| Compound | Symmetry | Case | Functional | Remark | Result | experiment |
|---|---|---|---|---|---|---|
| hafnium titanium oxide (HfTi3O8) | Cmmm, No. 65 | - | DFT-PBE | - | unit cell dimension a 6.622 angstrom; lattice parameter b 6.666 angstrom; cell parameter along the c axis 6.078 angstrom; calculated density 5.571 g/cm³; mean nearest-neighbor separation 1.976 angstrom; average bond length from O to its 3 closest atoms 2.007 angstrom | - |
| tungsten carbide (W2C) | P-31m, No. 162 | - | DFT-r2SCAN | - | unit cell dimension a 5.235 angstrom; cell parameter along the c axis 4.748 angstrom | a = 5.184, c = 4.721 Å (ε-Fe2N type, powder, quenched from 2370-2670 K, neutron diffraction) |
| SbVS4 | P2/m | - | PBE+D3(BJ) | doubtful | unit cell dimension a 5.442 angstrom; lattice parameter b 3.447 angstrom; cell parameter along the c axis 6.305 angstrom; calculated density 4.227 g/cm³; mean nearest-neighbor separation 2.398 angstrom; lattice parameter β (conventional cell) 92.12 ° | - |
| C15 YAl2 | - | tin at the aluminum position (Sn_Al), 1 in 16 | DFT-r2SCAN | - | unit cell dimension a 7.886 angstrom; average distance from the impurity site to the 6 nearest atoms 2.881 angstrom; ΔV/V (per-atom volumes) 1.348 % | - |
| Ge3SiO8 | C2/m | - | DFT-PBEsol | - | unit cell dimension a 8.716 angstrom; lattice parameter b 5.676 angstrom; cell parameter along the c axis 4.373 angstrom; lattice parameter β (conventional cell) 90.20 ° | - |
| lead tin selenide (Pb4SnSe5) | R-3m, No. 166 | - | DFT-PBE | - | unit cell dimension a 4.375 angstrom; cell parameter along the c axis 53.60 angstrom; calculated density 7.528 g/cm³; mean nearest-neighbor separation 3.086 angstrom; minimum distance between any two atoms 3.047 angstrom | - |
| Ru2Ni | P-3m1 | Ag substituting for Ni, 11.1% Ag | DFT-PBEsol | - | unit cell dimension a 2.637 angstrom; cell parameter along the c axis 6.365 angstrom; average distance from the impurity site to the 12 nearest atoms 2.680 angstrom; ΔV/V (per-atom volumes) 1.593 % | - |
| Cd2ZnSeTe2 | Imm2, No. 44 | - | DFT (LDA) | - | unit cell dimension a 4.317 angstrom; lattice parameter b 4.349 angstrom; cell parameter along the c axis 18.43 angstrom; calculated density 5.992 g/cm³; mean nearest-neighbor separation 2.615 angstrom; minimum distance between any two atoms 2.487 angstrom | - |
| titanium molybdenum nitride (TiMoN2) | P-3m1, No. 164 | carbon at the nitrogen position (C_N), 1 in 18 | DFT-PBEsol | - | unit cell dimension a 2.840 angstrom; cell parameter along the c axis 5.529 angstrom; average distance from the impurity site to the 6 nearest atoms 2.145 angstrom; ΔV/V (per-atom volumes) 0.447 % | - |
| AsSbSe3 | Pnma, No. 62 | - | rVV10 | - | unit cell dimension a 12.67 angstrom; lattice parameter b 3.941 angstrom; cell parameter along the c axis 10.96 angstrom | - |
| intermetallic Ti2TaW3 | P3m1, No. 156 | - | DFT-r2SCAN | - | unit cell dimension a 4.509 angstrom; cell parameter along the c axis 5.588 angstrom; calculated density 13.98 g/cm³; mean nearest-neighbor separation 2.741 angstrom; minimum distance between any two atoms 2.726 angstrom | - |
| zinc indium sulfide (ZnIn2S4) | I41/amd, No. 141 | gallium at the zinc position (Ga_Zn), 1 in 4 | DFT-PBEsol | - | unit cell dimension a 7.528 angstrom; cell parameter along the c axis 10.56 angstrom; average distance from the impurity site to the 4 nearest atoms 2.351 angstrom; ΔV/V (per-atom volumes) 0.901 % | - |
| LaBiFe2O6 | R3 | - | DFT-PBE | - | unit cell dimension a 5.618 angstrom; cell parameter along the c axis 13.79 angstrom | - |
| indium gallium aluminum oxide (InGa2AlO6) | R3, No. 146 | cadmium at the aluminum position (Cd_Al), 1 in 4 | DFT-r2SCAN | - | unit cell dimension a 5.129 angstrom; cell parameter along the c axis 13.71 angstrom; average distance from the impurity site to the 6 nearest atoms 2.202 angstrom; ΔV/V (per-atom volumes) 2.812 % | - |
| tungsten vanadium sulfide (WVS4) | P-6m2, No. 187 | antimony at the vanadium position (Sb_V), 1 in 4 | PBE+D3(BJ) | - | unit cell dimension a 3.208 angstrom; cell parameter along the c axis 11.87 angstrom; average distance from the impurity site to the 6 nearest atoms 2.537 angstrom; ΔV/V (per-atom volumes) 4.190 % | - |
| niobium tungsten sulfide (NbWS4) | P-6m2, No. 187 | vanadium at the niobium position, 1 in 4 | PBE+D3(BJ) | - | unit cell dimension a 3.206 angstrom; cell parameter along the c axis 11.96 angstrom; average distance from the impurity site to the 6 nearest atoms 2.378 angstrom; ΔV/V (per-atom volumes) -1.306 % | - |
| zinc blende GaN | F-43m, No. 216 | - | DFT (LDA) | - | unit cell dimension a 4.461 angstrom; calculated density 6.266 g/cm³; mean nearest-neighbor separation 1.932 angstrom; minimum distance between any two atoms 1.932 angstrom | a = 4.52 Å (β), density = 6.095 g/cm³ (zincblende) |
| alpha-quartz SiO2 | - | gallium at the silicon position (Ga_Si), 1 in 9 | DFT-PBE | - | unit cell dimension a 5.131 angstrom; cell parameter along the c axis 5.552 angstrom; average distance from the impurity site to the 4 nearest atoms 1.829 angstrom; ΔV/V (per-atom volumes) 3.618 % | - |
| AlB2N3 | I-4m2, No. 119 | germanium at the aluminum position (Ge_Al), 1 in 5 | DFT-PBEsol | - | unit cell dimension a 2.711 angstrom; cell parameter along the c axis 11.96 angstrom; average distance from the impurity site to the 4 nearest atoms 1.849 angstrom; ΔV/V (per-atom volumes) 0.609 % | - |
| In2Ga2As3Sb | Amm2, No. 38 | - | DFT-PBE | - | unit cell dimension a 4.310 angstrom; lattice parameter b 8.574 angstrom; cell parameter along the c axis 12.23 angstrom | - |
| Sb2STe2 | C2/m | Bi substituting for Te (2-fold site), 12.5% Bi | r²SCAN+D3(BJ) | - | unit cell dimension a 15.88 angstrom; lattice parameter b 4.155 angstrom; cell parameter along the c axis 9.049 angstrom; average distance from the impurity site to the 2 nearest atoms 2.986 angstrom; ΔV/V (per-atom volumes) -2.435 % | - |
| zinc blende SnGe | - | - | DFT-r2SCAN | - | unit cell dimension a 6.127 angstrom; calculated density 5.526 g/cm³; mean nearest-neighbor separation 2.653 angstrom; average bond length from Sn to its 4 closest atoms 2.653 angstrom | - |
| intermetallic TaMnIrAl | F-43m, No. 216 | - | DFT (LDA) | - | unit cell dimension a 6.022 angstrom; calculated density 13.84 g/cm³; mean nearest-neighbor separation 2.608 angstrom; minimum distance between any two atoms 2.608 angstrom | - |
| SnSi3Ge4 | P1 | C substituting for Ge (site 1 of 4), 1 in 16 | DFT-r2SCAN | - | unit cell dimension a 3.958 angstrom; lattice parameter b 6.850 angstrom; cell parameter along the c axis 6.882 angstrom; average distance from the impurity site to the 4 nearest atoms 2.032 angstrom; ΔV/V (per-atom volumes) -4.190 % | - |